Computed values

compound; symmetry; case; functional; remark; formation energy [eV per atom]
intermetallic Co2AgCuSn4; No. 10; -; DFT-PBEsol; -; -0.04
InGaAlAs2Sb; No. 25; 1 + 1 superlattice; DFT (LDA); doubtful: it includes the strain energy of another functional's geometry; -0.22
CoTe2; -; sheet; rev-vdW-DF2; -; -0.06
HfTiCN; P3m1; 1 + 1 superlattice; SCAN; doubtful: it includes the strain energy of another functional's geometry; -1.31
In2PSb; P-4m2; -; PET-MAD-S 1.6 (machine-learned potential); -; -0.25
Cu6PdRhN2; P4/mmm; 1 + 1 superlattice; DFT-PBE; -; 0.22
indium gallium sulfide InGaS2; -; 2D slab; r²SCAN+D4; doubtful: it includes the strain energy of another functional's geometry; -0.70
intermetallic MgCu2Sn; No. 194; -; DFT-PBEsol; doubtful: it includes the strain energy of another functional's geometry; -0.08
Hf2N; P42/mnm; -; DFT-PBE; -; -1.25
Pt3Se4Te2; -; 2D slab; PBE+D3(BJ); -; -0.30
YBiO2Cl2; No. 25; 3 + 3 superlattice; DFT (LDA); -; -2.53
Pb2SiGeC4; P3m1; 1 + 1 superlattice; PET-OMat-S (machine-learned potential); -; 0.95